Calculated properties

We ran PBEsol on HSE06 geometries on Si on Hf's site next to a vacancy of O in HfO2 in Pca21 (charge -1, spin 1/2, on the O site with 3 Hf at a mean 2.10 Å, about C1 symmetry, nucleus: Hf with 6 O at 2.00 to 2.29 Å, 3.28 Å from the atom with the most spin) (remark: the electron may be partly the host's own) and found that its spin-up minus spin-down electron count in the atom's Voronoi cell is 0.074 electrons.
When Ir_4 cluster on TiN(111) with NH at 100% of the next-layer N sites (lowest-lying isomer found, unreacted with the support) is calculated with RPBE (remark: the same calculation in r2SCAN+rVV10 missed its lab check; a much lower form counts as reacted only by a slightly stretched bond; rests on an intact structure that is metastable against reacting with the surface; an idealized termination), the binding energy of one atom to the rest of the adsorbed cluster, relative to an isolated adatom (positive if bound) is 2.05 eV.
We ran r²SCAN molecular dynamics on the recoil ejection of N from the surface of bare VN(100) surface (single trajectory, N bonded to 5 V atoms of the slab and 0.09 Å lower than the highest atom, given 8.088 eV of kinetic energy along the outward normal, 0.67 nm² supercell, T = 0 K) and found that its local magnetic moment in the atomic spheres of the N at 5.2 fs is 0.01 Bohr magnetons, its local magnetic moment in the atomic spheres of the N at 10.95 fs is 0.12 Bohr magnetons, its local magnetic moment in the atomic spheres of the N at 16.74 fs is 0.70 Bohr magnetons, its local magnetic moment in the atomic spheres of the N at 26.14 fs is 1.34 Bohr magnetons, its local magnetic moment in the atomic spheres of the N at 39.63 fs is 1.67 Bohr magnetons and its local magnetic moment in the atomic spheres of the N at 56.33 fs is 1.80 Bohr magnetons.
We ran HSE06 on r²SCAN+rVV10 geometries on Pca2₁ ZrO2 with La on 6.25% and W on 3.12% of the cation sites (zero stress, single Zr29La2WO64 SQS, homogeneous polarization switching via the tetragonal phase) (remark: not checked against measurements) and found that its activation barrier for ferroelectric switching is 18.6 meV per formula unit.